DFT results

Th4N2Bi2SO in C222 / LAK / ΔE_mix vs. I-4m2 Th2NBiO and I-4m2 Th2NBiS -21.54 meV/atom